Computed values

| compound | symmetry | case | theory | remark | γ_surf [J m⁻²] |
|---|---|---|---|---|---|
| trigonal Pt7Au2(10-10) surface | P-31m | 8.4 Å thick layer | WC | doubtful: it includes the strain energy of another functional's geometry | 1.95 |
| trigonal MgBe2P2(11-20) surface | P-3m1 | 12.7 Å thick layer | DFT-r2SCAN | - | 0.94 |
| Au2GeBi2 | P-1 | (010) surface, 12.0 Å film | DFT-r2SCAN | doubtful: it includes the strain energy of another functional's geometry | 0.46 |
| rhombohedral Sc2Au4ZnGa(10-10) surface | R-3m | 4.0 Å thick layer | DFT-r2SCAN | - | 1.16 |
| hexagonal GdAuSn(10-10) surface | P63mc | 4.0 Å thick layer | DFT-r2SCAN | - | 1.21 |
| monoclinic Zr3MoC2N2(010) surface | Cm | 6.4 Å thick layer | r²SCAN+SOC | doubtful: it includes the strain energy of another functional's geometry | 2.75 |
| PuOCl | P4/nmm | (100) surface, 3.9 Å film | DFT-PBEsol | - | 0.43 |
| monoclinic CdBiS2Cl(010) surface | C2/m | 7.9 Å thick layer | DFT-HSE06 | - | 0.27 |
| hexagonal YbNiAl(10-10) surface | P-62m | 5.7 Å thick layer | HSEsol | doubtful: it includes the strain energy of another functional's geometry | 1.17 |
| trigonal Ba6Pt2Au(10-10) surface | P-31m | 20.5 Å thick layer | DFT-PBEsol | - | 0.57 |
| tetragonal Hf3Zr2C2N3(110) surface | I4mm | 6.8 Å thick layer | DFT-HSE06 | doubtful: it includes the strain energy of another functional's geometry | 1.65 |
| KLiPdCl6 | P312 | (11-20) surface, 6.3 Å film | DFT-r2SCAN | - | 0.22 |